Calculated properties

the gas-phase reaction Cu(acac)(PH3) → Cu(acac) + PH3 (acac: acetylacetonato) was studied in a collision-limit estimate on PBE0-D3(BJ) (remark: not checked against measurements), where its log₁₀ of the upper-bound high-pressure-limit rate coefficient in s⁻¹ at 200 °C equals 1.8, its log₁₀ of the upper-bound high-pressure-limit rate coefficient in s⁻¹ at 300 °C equals 4.5 and its log₁₀ of the upper-bound high-pressure-limit rate coefficient in s⁻¹ at 400 °C equals 6.4.

The reaction Si2H5* → SiH2* + SiH3* (decomposition of an adsorbed fragment; the group's SiH3 moves to a surface Si atom that is two bonds from its site, and its Si atom bonds to a surface Ge atom that is two bonds from its site) at the two atoms of one dimer (Si-Si2H5 and Si-H) on otherwise bare Si0.5Ge0.5(001)-2×1 surface, biaxially strained by −2.0% to match the in-plane lattice of Si (2.36 nm² simulation cell) was studied in transition-state theory on rev-vdW-DF2//r2SCAN+rVV10 (remark: r2SCAN+rVV10 missed its lab check on barriers; a lower path may exist; one random arrangement of the alloy; the reference surface isn't in its lowest form), where its log10 of the rate constant in s⁻¹ from the start of the path at 400 °C equals 0.5, its log10 of the rate constant in s⁻¹ from the start of the path at 600 °C equals 3.4, its log10 of the rate constant in s⁻¹ from the start of the path at 800 °C equals 5.3 and its log10 of the rate constant in s⁻¹ from the start of the path at 1000 °C equals 6.6.

gaseous BiBr2 (name: bismuth dibromide) was studied in binary-encounter-Bethe (BEB) theory on G0W0 levels//ωB97X-D3(BJ) (remark: not checked against measurements), where its ionization rate constant Kiz for Maxwellian electrons at Te = 2 eV equals 7.8e-16 m³/s, its ionization rate constant Kiz for Maxwellian electrons at Te = 3 eV equals 5.4e-15 m³/s, its ionization rate constant Kiz for Maxwellian electrons at Te = 5 eV equals 2.9e-14 m³/s and its ionization rate constant Kiz for Maxwellian electrons at Te = 10 eV equals 1.3e-13 m³/s.

The reaction Si-O + HBr → Si-Br + H-O of one molecule with one Si-O bond in SiO2 glass with six Si atoms per OH group (represented by Si36O75H6) (single typical site: bond length 1.59 Å, Si under attack with 4 O neighbors, departing O with 2 Si neighbors and a bond angle of 172°) was studied in r2SCAN+rVV10 (remark: the glass is a bond-switching model), where its change in zero-point energy on forming the prereaction complex from the gas-phase molecule and the empty glass equals 0.07 eV.

An O atom (bonded to 1 In and 2 Ga; 3.27 Å from the defect) at an O vacancy (charge +2; the missing O was bonded to 2 In and 1 Ga; nearest metals In at 2.1 Å, In at 2.7 Å, Ga at 3.0 Å, Ga at 3.0 Å and Ga at 3.2 Å) in In-Ga-O in the amorphous phase (In:Ga at. ratio 1:1) was studied in HSE06 on r2SCAN geometries (remark: such values missed their lab check; a learned potential made the glass; includes a lasting rearrangement of the glass), where its ¹⁷O quadrupole coupling C_Q (eQV_zz/h) equals 6.55 MHz.

Within HSE06 (partly with r2SCAN force constants) + T-matrix, boron at the gallium position in ZnInGaO4 (R3m) (ordered model, charge q = 0) (remark: not checked against measurements; the real, disordered material conducts heat much less well) is found to have a lowest resonance frequency in phonon scattering from the phase shifts, including broad resonances of 3.9 THz.

Within r2SCAN+rVV10, GeH4 on GaN(0001) terminated by a 3:1 mix of NH2 and NH3 on the top Ga atoms (adsorbed as the whole molecule, 0.95 per square nanometre) (remark: the slab has an unscreened polarization field) is found to have a substrate deformation energy E_def,sub of 0.00 eV, an adsorbate preparation energy of 0.00 eV, an interaction energy between the deformed adsorbate and the deformed surface of -0.22 eV, a dispersion component of the adsorption energy from the nonlocal correlation functional of -0.14 eV, a change in zero-point energy upon adsorption of 0.03 eV and a top harmonic vibrational wavenumber of the adsorbate of 2167 cm⁻¹.

Within TASK on r2SCAN+rVV10 geometries, γ-InSe:Zn (R3m) with 3.12% of In replaced by Zn (5.3 × 10^20 cm^-3) (bulk vdW solid, neutral dopant array, site coordinated by 3 Se plus 1 In in the lower half of the layer (z), undoped-host lattice parameters from r2SCAN+rVV10, site point group 3m, SOC off) (remark: the same calculation in HSE06 missed its lab check; another form is close in energy, and other methods may prefer it) is found to have a Burstein–Moss shift ΔEBM (undoped host, rigid bands, same hole concentration) of 0.607 eV, a plasma effective mass of holes (undoped host, rigid bands, same carrier density) of 0.579 m_0 and an unscreened plasma frequency ħω_p (rigid-band model of the undoped host, same hole density) of 1.12 eV.